Simulation summary

Within DFT (PBEsol), GaAl2N3 [P63mc] is found to have an energy relative to the P3m1 order with 17% unlike pairs of 1.077 meV/atom.
Within PBEsol+D3, MgZnO$_{2}$ [P3m1] (P3m1-ordered, unlike-pair fraction 50%) is found to have an energy relative to the P3m1 order with 17% unlike pairs of -3.901 meV/atom.
Mg2ZnO3 [P3m1] (P3m1 order with 33% unlike pairs) was studied in LAK (remark: doubtful: it includes the strain energy of another functional's geometry), where its energy relative to the P3m1 order with 17% unlike pairs equals -1.421 meV/atom.
GaAlN2 [P3m1] (P3m1 order with 33% unlike pairs) was studied in PBEsol+D3 (remark: doubtful: it includes the strain energy of another functional's geometry), where its energy relative to the P3m1 order with 17% unlike pairs equals 0.387 meV/atom.
Within DFT (PBEsol), NbW$_{2}$C$_{3}$ [P$\bar{6}$m2] (P3m1-ordered, unlike-pair fraction 33%) (remark: doubtful: the cells may differ in a second way, such as a distortion that only some of them made, so their differences needn't come from the stated change) is found to have an energy relative to the P3m1 order with 17% unlike pairs of -450.8 meV/atom.
Within DFT (LDA), Ga2AlN3 [P3m1] (P3m1 order with 33% unlike pairs) (remark: doubtful: it includes the strain energy of another functional's geometry) is found to have an energy relative to the P3m1 order with 17% unlike pairs of 0.041 meV/atom.
Within hybrid DFT (HSE06), InAlP$_{2}$ [P3m1] (P3m1-ordered, unlike-pair fraction 33%) (remark: doubtful: it includes the strain energy of another functional's geometry) is found to have an energy relative to the P3m1 order with 17% unlike pairs of -1.996 meV/atom.